Task: estimate the r2SCAN result for a pair made of carbon incorporated on the oxygen sublattice and carbon incorporated on the silicon sublattice in α-quartz SiO2 in P3221 (charge +2, C1 symmetry, local vibrational mode: the 3rd highest of 4).
Answer: share of the mode's kinetic energy (on one of the defect's two C) 0.50, share of the mode's kinetic energy (on an O 1.26 Å from the defect's C, the higher in share of 2 such) 0.23, share of the mode's kinetic energy (on an O 1.26 Å from the defect's C, the lower in share of 2 such) 0.20, share of the mode's kinetic energy (on the other of the defect's two C) 0.04 and angle of the motion from the c axis (for one of the defect's two C) 18 degrees

Task: estimate the r2SCAN result for a Ga atom (bonded to 4 O; 3.95 Å from the defect) at an O vacancy holding one H (charge +1; as H on metal; the missing O was bonded to 2 Ga and 1 Zn; nearest metals Ga at 1.8 Å, Ga at 2.1 Å, Ga at 3.2 Å, Zn at 3.4 Å and Zn at 3.4 Å) in amorphous In-Ga-Zn oxide (In:Ga:Zn = 1:1:2) (remark: not checked against measurements; a learned potential made the glass; includes a lasting rearrangement of the glass; without the cell's charged background, about 0.2 eV higher per unit of positive charge; with the core hole its sign may differ).
Answer: initial-state Ga 1s binding-energy shift (relative to its element's mean in the defect-free film) -0.21 eV and initial-state Ga 1s binding-energy shift (relative to the same atom without the defect) -0.03 eV

Q: What does LAK ΔSCF on r²SCAN geometries give for a Ti atom (bonded to 5 N at 2.00 to 2.13 Å and 1 F at 2.17 Å; bonded to the added F; 4.1 Å into the electrode from the electrode's outer plane) at interstitial F (2.3 Å into the electrode from the electrode's outer plane) in a stack of TiN(001)/a-HfO2/TiN(001) stack with 5.2 extra O atoms per nm² (remark: atoms' shifts narrowly missed their lab check; one small model of the interface; the stack has a lower, rebuilt form; includes a wider rearrangement of the stack; atoms move off their sites; a lower structure may be missing)?
A: The core-level Ti 2p binding-energy shift (relative to the same atom without the defect) is -0.09 eV.

Q: What does r2SCAN give for an O atom (neighbours Ga at 1.81 Å (which has 4 O), Zn at 2.03 Å (4 O), In at 2.13 Å (4 O), Zn at 2.37 Å (4 O); 3.45 Å from the defect) at an O vacancy (charge +1; the missing O was bonded to 2 In and 1 Zn; nearest metals In at 2.1 Å, In at 2.3 Å, Zn at 2.3 Å, In at 3.0 Å and In at 3.2 Å) in amorphous indium gallium zinc oxide with an atomic ratio of In:Ga:Zn = 2:1:3 (remark: a learned potential made the glass; this form is never the stable one in HSE06)?
A: The net s spin on the atom (in its PAW sphere) is 0.005 electrons and the net p spin on the atom (in its PAW sphere) is 0.046 electrons.